Calculations on a magnesium–oxygen divacancy (V_{Mg}–V_{O}) in magnesium oxide (charge +1, spin 1/2, about C4v symmetry, nucleus: Mg with 6 O at 2.00 to 2.24 Å, 2.24 Å from the atom with the most spin) with r2SCAN on HSE06 geometries yield a CQ(²⁵Mg) of 4.36 MHz and a local spin population from Voronoi analysis of 0.005 electrons.